Task: estimate the DFT-PBEsol result for the band of the antisymmetric Si-O stretch of O bonded to two Si (one mode per cell) at the reacting site before the step O-SiMe3* + ZrCp(NMe2)3 → O-Zr(C5H5)(NMe2)2* + SiMe3(NMe2) (earlier: SiMe3(NMe2) binds at O-H and loses NMe2 as HNMe2) on low-cristobalite SiO2(101) (single-silanol coverage: 4.9 nm⁻²) (1.6 nm² cell) (remark: not checked against measurements).
Answer: infrared intensity (per cell, field normal to the surface) 300 km/mol